Computed values

compound & symmetry & theory & ΔE$_{mix}$ vs. P3m1 Na$_{2}$Nb$_{2}$Se$_{3}$Te and P3m1 Na$_{2}$Ta$_{2}$Se$_{3}$Te [meV per atom] \\
\hline
Na$_{2}$TaNbSe$_{3}$Te & Cm & SevenNet-l3i5 (machine-learned potential) & -3.590 \\